| Formula | Symmetry | Method | Volume [Å³/atom] |
|---|---|---|---|
| Na2 Sb1 Sc1 Se4 | #10 | rMS-RPBEl | 25 |